| compound | symmetry | theory | remark | result |
|---|---|---|---|---|
| Co3Pd3Ni | R3m | EAM (force field) | - | elastic constant C44 50.50 GPa; Poisson's ratio (Hill average) 0.352; longitudinal speed of sound in a polycrystal 4.960 km/s; transverse speed of sound in a polycrystal 2.368 km/s; elastic Debye temperature 337.7 K |
| CaAuAs | P6_3mc | PET-OMAD-S (machine-learned potential) | - | elastic constant C44 25.45 GPa; Poisson's ratio (Hill average) 0.284; longitudinal speed of sound in a polycrystal 3.645 km/s; transverse speed of sound in a polycrystal 2.003 km/s; elastic Debye temperature 238.1 K |
| Zr2Ti2Cr3N7 | R3m | MACE-MPA-0 (machine-learned potential) | - | elastic constant C44 119.6 GPa; Poisson's ratio (Hill average) 0.285 |
| Au6AgSn8 | R-3 | PET-OMat-S (machine-learned potential) | - | elastic constant C44 6.15 GPa; Poisson's ratio (Hill average) 0.451; longitudinal speed of sound in a polycrystal 2.656 km/s; transverse speed of sound in a polycrystal 0.795 km/s; elastic Debye temperature 92.51 K |
| ordered Sn0.2Ge0.8S0.4Te0.6 | R3m | PET-OMAD-S (machine-learned potential) | - | elastic constant C44 28.52 GPa; Poisson's ratio (Hill average) 0.282; longitudinal speed of sound in a polycrystal 3.407 km/s; transverse speed of sound in a polycrystal 1.878 km/s; elastic Debye temperature 215.1 K |
| Ni3GeSi | P-6m2 | SevenNet-0 (machine-learned potential) | - | elastic constant C44 30.26 GPa; Poisson's ratio (Hill average) 0.399; longitudinal speed of sound in a polycrystal 5.484 km/s; transverse speed of sound in a polycrystal 2.249 km/s; elastic Debye temperature 326.6 K |
| Pt8Ag | P-31m | SevenNet-l3i5 (machine-learned potential) | - | elastic constant C44 48.86 GPa; Poisson's ratio (Hill average) 0.380; longitudinal speed of sound in a polycrystal 3.834 km/s; transverse speed of sound in a polycrystal 1.688 km/s; elastic Debye temperature 225.9 K |
| Zr8Ga4B3C | R-3m | PET-OMAD-S (machine-learned potential) | - | elastic constant C44 79.74 GPa; highest zone-centre vibration of the computed cell 598.4 cm⁻¹; energy of mixing from Zr2GaC and Zr2GaB in the R-3m structure 0.934 meV/atom; Poisson's ratio (Hill average) 0.262; longitudinal speed of sound in a polycrystal 5.552 km/s; transverse speed of sound in a polycrystal 3.152 km/s |
| MgSc2GeO6 | R3 | MACE-MPA-0 (machine-learned potential) | - | elastic constant C44 84.05 GPa; Poisson's ratio (Hill average) 0.266 |
| Ru9Ir5 | P3m1 | PET-OMat-S (machine-learned potential) | - | elastic constant C44 118.3 GPa; Poisson's ratio (Hill average) 0.284 |
| BaMgCu2 | P63/mmc | PET-MAD-S 1.6 (machine-learned potential) | - | elastic constant C44 9.34 GPa; Poisson's ratio (Hill average) 0.346; longitudinal speed of sound in a polycrystal 3.511 km/s; transverse speed of sound in a polycrystal 1.705 km/s; elastic Debye temperature 194.9 K |
| ScInO | R-3m | MACE-MPA-0 (machine-learned potential) | doubtful: the cell is unstable against strain in DFT | elastic constant C44 20.36 GPa; Poisson's ratio (Hill average) 0.341; longitudinal speed of sound in a polycrystal 4.463 km/s; transverse speed of sound in a polycrystal 2.191 km/s; elastic Debye temperature 276.7 K |
| Hg5Se2Te3 | I-4m2 | Stillinger-Weber (force field) | - | elastic constant C44 19.25 GPa; Poisson's ratio (Hill average) 0.345; longitudinal speed of sound in a polycrystal 2.857 km/s; transverse speed of sound in a polycrystal 1.389 km/s; elastic Debye temperature 147.3 K |
| GaTeSiAs | P3m1 | SevenNet-0+D3(BJ) (machine-learned potential) | doubtful: it relaxed to a cell whose proportions differ from the given one's by over 8% | elastic constant C44 4.88 GPa; Poisson's ratio (Hill average) 0.362 |
| Y3CoAl3Sn2 | P-62m | MACE-MPA-0 (machine-learned potential) | - | elastic constant C44 71.71 GPa; Poisson's ratio (Hill average) 0.245; longitudinal speed of sound in a polycrystal 5.088 km/s; transverse speed of sound in a polycrystal 2.957 km/s; elastic Debye temperature 351.3 K |
| BaAl2Ga2O7 | P6_3/m | HSE06 hybrid DFT | - | elastic constant C44 76.24 GPa; energy of mixing from BaGa4O7 and BaAl4O7 in the P63/m structure 18.71 meV/atom; Poisson's ratio (Hill average) 0.287; longitudinal speed of sound in a polycrystal 7.277 km/s; transverse speed of sound in a polycrystal 3.979 km/s; elastic Debye temperature 573.7 K |